DFT results

crystal & symmetry & case & functional & remark & result & measured \\
\hline
rhombohedral BeHgZn2S4 (11-20) & #160 & film 5.6 angstroms in thickness & vdW-DF2 & - & electron affinity 4.48 eV & - \\
1T-VSe2 & - & Sb_{V} defect, 1 of 9 replaced & HSE06+D3(BJ) & - & net spin moment of the cell 9.053 μB; largest spin moment on one atom 2.051 μB & - \\
tetragonal K3VO4 (1 0 0) & #121 & film 5.6 angstroms in thickness & HSE06 & - & ionization energy 4.58 eV & - \\
tetragonal ScNbSi & #129 & - & PBEsol & - & formation energy -0.69 eV/atom & - \\
tetragonal Zr2TiAu (1 1 0) & #123 & film 6.6 angstroms in thickness & BEEF-vdW & - & density of states within about 0.2 eV of the Fermi level 1.377 states/eV per atom & - \\
orthorhombic Cu2HgSiSe2Te2 & #42 & - & PET-OMat-S (machine-learned potential) & - & volume 26.0 Å³/atom & - \\
triclinic Nb9Te16Se2 & #1 & dopants on nearby sites & SCAN+rVV10 & doubtful: it includes the strain energy of another functional's geometry & interaction energy of the pair (negative for attraction) -0.086 eV & - \\
tetragonal ZrTaSi (1 0 0) & #129 & film 5.7 angstroms in thickness & r2SCAN+SOC & - & density of states within about 0.2 eV of the Fermi level 1.006 states/eV per atom & - \\
monoclinic As2S5 & #15 & - & r2SCAN+D3(BJ) & - & formation energy -0.14 eV/atom & As2S5 (amorphous): formation enthalpy -34.76 kcal/mol (298 K) \\
orthorhombic ScHf3Pt2 (1 1 0) & #26 & film 7.9 angstroms in thickness & PBEsol & - & density of states within about 0.2 eV of the Fermi level 0.959 states/eV per atom & - \\
tetragonal IrGaO4 & #109 & neutral Vac_{Ir} defect, relative to the pure elements, supercell of 24 atoms & r2SCAN & - & formation energy 8.44 eV & - \\
Ta6Nb & - & (100)-oriented film, approximately 10 Å thick, {210} in cubic notation & HSE06 & - & density of states within about 0.2 eV of the Fermi level 0.973 states/eV per atom & - \\
Ta2BP & P63/mmc & (11-20) surface, 5.0 Å film & r2SCAN & - & calculated band gap 0.00 eV & - \\
triclinic MgPb6S7 & #2 & P_{S} defect (site 4 of 4), 1 of 14 replaced & PBEsol & - & calculated widest gap near the Fermi level 0.369 eV; calculated gap between filled and empty levels 0.000 eV & - \\
AuCuIn4 & P4/mmm & (101) surface, 7.4 Å film & WC & doubtful & density of states within about 0.2 eV of the Fermi level 0.472 states/eV per atom & - \\
trigonal HgGeTe & #156 & neutral Vac_{Hg} defect, relative to the pure elements, supercell of 27 atoms & r2SCAN & - & formation energy 0.12 eV & - \\
tetragonal PbTiO3 & - & - & r2SCAN & - & lattice constant a 3.842 Å & a = 3.902, c = 4.156 Å (tetragonal perovskite, single crystal, 298 K, neutron diffraction) \\
Zr2PdGa & P4/mmm & (110) surface, 8.5 Å film & WC & - & density of states within about 0.2 eV of the Fermi level 1.097 states/eV per atom & - \\
monoclinic LaMoO4F & #12 & - & r2SCAN & - & lattice constant a 9.968 Å; lattice constant b 7.658 Å; lattice constant c 7.149 Å & - \\
orthorhombic Zr4CO & #30 & neutral O_{i} defect, relative to the pure elements, supercell of 24 atoms & LDA & doubtful: it includes the strain energy of another functional's geometry & formation energy -6.05 eV & - \\
triclinic ordered Mg0.5Hg0.5GaAlS3Se & #1 & - & WC & - & calculated band gap 1.95 eV & - \\
tetragonal RhHg2 & #123 & Mg_{Hg} defect, 1 of 16 replaced & r2SCAN+SOC & doubtful: it includes the strain energy of another functional's geometry & substitution energy -0.69 eV & - \\
MgHfZrAg & P4mm & - & PBEsol & - & bulk modulus 83 GPa & - \\
trigonal HfSnS2Te2 & #156 & neutral Sn_{Hf} defect, 24-atom supercell & optB88-vdW & - & density of states within about 0.4 eV of the Fermi level 0.354 states/eV per atom & - \\